Task: estimate the PBE0 result for 2H-SiC (P6₃mc).
Answer: calculated band gap 3.9 eV
Experimentally, SiC (P63mc) has a band gap of 3.2 eV (2H).

Q: What does HSE06@PBE give for ordered In₀.₅Ga₀.₅P₀.₅As₀.₅ (P3m1) (uniaxial [0001] strain of -1%)?
A: The calculated band gap is 0.9 eV.

Task: estimate the PBEsol result for ordered Ge₀.₁₂₅Si₀.₈₇₅ (Pmm2) ([100], [010] shear strain component = +3%).
Answer: calculated band gap 0.2 eV

Q: What does GW (G0W0 from PBE) give for h-BN (-2% equibiaxial strain in (0001))?
A: The calculated band gap is 5.3 eV.
As measured, unstrained BN (h-BN, P63/mmc) has a band gap of 5.97 eV (approximate).

Task: estimate the PBE0@PBE result for Sn2BiTaO6 (Pmm2).
Answer: calculated band gap 3.1 eV

Q: What does HSE06@PBE give for Na₂AgInF₆ (Fm-3m)?
A: The calculated band gap is 2.7 eV.

Q: What does HSE06@PBE give for ordered Ge₀.₅Sn₀.₅O (P4mm)?
A: The calculated band gap is 1.6 eV.

Task: estimate the HSE06@PBE result for GeSn₂N₄ (P2₁/m).
Answer: calculated band gap 1.8 eV

Q: What does WC give for SrAgOF (P4/nmm) (at a pressure of 2 GPa)?
A: The calculated band gap is 0.4 eV.

Q: What does HSE06+D3(BJ)-ATM give for Mg2CdZnO4 (C2/m) (+1% biaxial strain in the (100) plane)?
A: The calculated band gap is 2.3 eV.

Task: estimate the optB88-vdW result for CoCuGeSi (Pmc21) (-1.2% uniaxial strain along [010]).
Answer: calculated band gap 0.0 eV

Task: estimate the r²SCAN+D3(BJ) result for SI2 (P42/mnm).
Answer: calculated band gap 1.2 eV

Q: What does HSE06@PBE give for ideal beta-cristobalite GeO₂ (Fd-3m) (+1% equibiaxial strain in (110))?
A: The calculated band gap is 4.2 eV.
Experiment gives unstrained GeO2 (rutile, P42/mnm) an optical gap of 5.35 eV (direct-allowed transition).

Task: estimate the HSE06@PBE result for In₄GaAlN₆ (Cm) (uniaxial [100] strain of -1.2%).
Answer: calculated band gap 1.6 eV

Task: estimate the r2SCAN result for ordered Mg₂Zr₀.₅Ti₀.₅O₄ (C2/m) (uniaxial [001] strain of +4.5%).
Answer: calculated band gap 3.4 eV

Q: What does GW (G0W0 from PBE) give for In₂AlP₃ (P3m1) (ε_biax = +2% in the (11-20) plane, all other strains zero)?
A: The calculated band gap is 1.3 eV.